Calculated properties

- ordered GaP$_{0.25}$As$_{0.375}$Sb$_{0.375}$ (space group Pm, #6), neutral arsenic antisite on the gallium site (As$_\text{Ga}$) (site 6 of 8), 32-site supercell, all Δμ = 0 relative to the elemental phases: DFT (PBEsol) defect formation enthalpy ΔH$_f$ 1.7 eV
- AlB5P5As (space group Pm), neutral P vacancy (site 3 of 5), 24-atom cell, from the pure elements: DFT (r2SCAN) (remark: doubtful: the cell, or its vacuum, may be too small for this result) defect formation enthalpy ΔH$_f$ 4.3 eV